| Compound | System | Functional | Remark | Lower estimate of log10 of the relative uptake rate, Cu(100) vs. SiO2, at T = 150 °C | Lower estimate of log10 of the relative uptake rate, Cu(100) vs. SiO2, at T = 250 °C | Lower estimate of log10 of the relative uptake rate, Cu(100) vs. SiO2, at T = 350 °C | Upper end of the range of log10(rate on Cu(100) / rate on SiO2) for uptake at 150 °C | Upper end of the range of log10(rate on Cu(100) / rate on SiO2) for uptake at 250 °C | Upper end of the range of log10(rate on Cu(100) / rate on SiO2) for uptake at 350 °C |
|---|---|---|---|---|---|---|---|---|---|
| clean Cu(100) surface versus an a-SiO2 surface with 4.1 OH groups per nm² | initial uptake of HfCl4 with no inhibitor, at 10 Pa precursor | transition-state theory on optB88-vdW//r2SCAN+rVV10 (no better than guessing on published processes) | r2SCAN+rVV10 missed its lab check on sticking probabilities; first steps on ideal surfaces, not a film's selectivity; one patch of a glass that a learned potential made; the limits are for a further step that takes 1 s or no time; the slab has a lower form; this approach missed its lab check on selectivity; uptake on Cu(100) may be too high | -5.9 | -7.8 | -9.0 | 0.0 | 0.0 | 0.1 |